Computed values

polar orthorhombic (Pca21) Hf0.75Zr0.25O2 with Sc on 12.5% of the cation sites and compensating vacancies on 3.12% of the O sites, at zero stress, single quasirandom Hf21Zr7Sc4O62 supercell without domain walls, tensor axes: 1 long axis, 3 along P (P = 0 in fluorite) by r2SCAN+rVV10 (remark: not checked against measurements) -> piezo coefficient d31 3.4 pm/V, piezo coefficient d32 -4.5 pm/V, piezo coefficient d15 1.8 pm/V, piezo coefficient d24 11.1 pm/V
orthorhombic Pca2_1 Hf0.5Zr0.5O2 with Gd and Ti on 6.25% and 3.12% of the cation sites and compensating V_O on 1.56% of the O sites, at zero stress, single quasirandom Zr15Hf14Gd2TiO63 supercell without domain walls, tensor axes: 1 long axis, 3 along P (P = 0 in fluorite) by DFT-HSE06 (remark: not checked against measurements; uncertain, as one strain is very soft) -> piezo coefficient d31 -18.9 pm/V, piezo coefficient d32 -2.6 pm/V, piezo coefficient d15 -12.9 pm/V, piezo coefficient d24 5.2 pm/V
polar orthorhombic (Pca21) Hf0.5Zr0.5O2 with Ho on 12.5% of the cation sites and compensating vacancies on 3.12% of the O sites, at zero stress, single quasirandom Hf14Zr14Ho4O62 supercell without domain walls, tensor axes: 1 long axis, 3 along P (P = 0 in fluorite) by DFT-HSE06 (remark: not checked against measurements) -> piezo coefficient d31 1.3 pm/V, piezo coefficient d32 -2.9 pm/V, piezo coefficient d15 3.1 pm/V, piezo coefficient d24 8.7 pm/V